W monomer on Cu(100) with a quarter of the first-layer atoms replaced by Ru | DFT-PBEsol (remark: not checked against measurements; a lower site may have been missed; the adatom is metastable, as it's lower once it enters or rearranges the surface; the added element's arrangement is assumed) | surface exchange barrier: 0.347 eV